DFT results

LuGeBi (Cmcm, orthorhombic) was studied in PBEsol+U+D3(BJ), where its calculated band gap equals 0.00 eV.

Within DFT (PBEsol), Ta6NiPt3 (Amm2) (-0.75% biaxial strain in the (100) plane) is found to have a calculated band gap of 0.00 eV.

Within rSCAN, delta′-dititanium nitride (I41/amd, tetragonal) (-1% (001) biaxial strain) is found to have a calculated band gap of 0.00 eV.

Within HSE06 hybrid DFT, AgPt2Ga (I4/mmm, tetragonal) is found to have a calculated band gap of 0.00 eV.